Q: What does PET-OMat-S (machine-learned potential) give for monoclinic Al3B5N8 [Cm] (ε_[100] = -1%, uniaxial)?
A: The mean atomic volume is 7.6 Å³ per atom.